Computed values

Within r2SCAN, the (0001) facet of hexagonal Co3Ni3Pt (space group P63/m) (10.2 Å film) is found to have a surface energy of 2.0 J/m².

Within LDA, Bi substituting for S in K2SCl6 (space group C2/m) (1 in 4) is found to have a net spin moment of the cell of 0.928 μB and a largest spin moment on one atom of 0.119 μB.

The (010) facet of orthorhombic FeGe4NiY2 (space group Amm2) (10.2 Å film) was studied in r2SCAN (remark: doubtful: the cells may differ in a second way, such as a distortion that only some of them made, so their differences needn't come from the stated change), where its surface energy equals 1.1 J/m².

Within r2SCAN, TaNiAl6 (space group C2) is found to have a volume of 15 Å³ per atom.